DFT results

At the DFT-r2SCAN level, Zr2Mn3Al9 (Cmcm) shows a bulk modulus K of 105 GPa.
At the DFT-r2SCAN level, Cs2Ir5O10 (Amm2, orthorhombic) (remark: the magnetic order is undecided) shows a net magnetic moment μ of 0.2 Bohr magnetons per atom.
At the DFT-r2SCAN level, hexagonal SrNiO3 (P63/mmc) shows a net magnetic moment μ of 0.0 Bohr magnetons per atom.
At the DFT-r2SCAN level, the (011) surface of CoAlO3 (P21/c) (on: cation) shows a NH3 adsorption energy (ΔE_ads) at a cationic metal or metalloid center of -1.85 eV.
According to HSEsol, Sr7Sc16TeSe32 (P-1, triclinic) has an enthalpy of formation of -2.0 eV atom⁻¹.
At the DD-RSH-CAM level, KDyP2O7·2H2O (P21/c) (remark: 4f levels left out) shows a calculated band gap E_g of 9.6 eV.
According to learned potential, on a structure that it relaxed and DFT didn't, the (001) surface of IrPt (Pmmn) (slab: large) has a H2O adsorption energy from a machine learning potential (structure relaxed with that potential, not DFT) of -0.45 eV, a NH3 adsorption energy from a machine learning potential (structure relaxed with that potential, not DFT) of -1.10 eV and an adsorption energy of H2O relative to that of NH3 from a machine-learned interatomic potential (geometry optimized with the potential, not with DFT) of 0.65 eV.
According to DFT-HSE06, alpha-quartz GeO2 (P3121) has a calculated band gap E_g of 5.4 eV. In experiments on it, the band gap is 6.6 eV (hexagonal, quartz type).
At the DFT-r2SCAN level, CsAgTe (P213) shows a rigidity modulus of 5 GPa and a Young's modulus E of 15 GPa.
According to r2SCAN+rVV10, Tl3AsO3 (R3m, rhombohedral) has a mass per unit volume of 8.75 g/cc, an energy relative to competing phases of 90 meV atom⁻¹ and an atomization energy per atom of 3.61 eV atom⁻¹.
At the G₀W₀@r2SCAN level, Na2Sr7O8 (P-3m1, trigonal) shows a calculated E_g^QP (G₀W₀) of 5.71 eV.
At the DFT-r2SCAN level, a (111)-oriented surface of Au2GaAl3 (Pn-3m, cubic) shows a specific surface energy of 1.1 J m-2.
According to r2SCAN+rVV10, Mg6SnSe8 (Fm-3m) has an average volume per atom of 22 Å³/atom.
At the r2SCAN+rVV10 level, HfZrSe4 (P2/m, monoclinic) shows a bulk modulus K of 35 GPa.
At the DFT-r2SCAN level, NiFeHf3Mo17S39 (P1, triclinic) shows a maximum atomic magnetic moment μ_max of 3.27 μB, a μ_0M_s of 0.00 T, a magnitude of the spin polarization at the Fermi level of 0.00 % and an energy advantage of parallel spin alignment over the best alternative arrangement of -5.7 meV per magnetic atom.
At the DFT-HSE06 level, Ga2GeO5 (Pnma, orthorhombic) shows an enthalpy of formation of -1.8 eV atom⁻¹.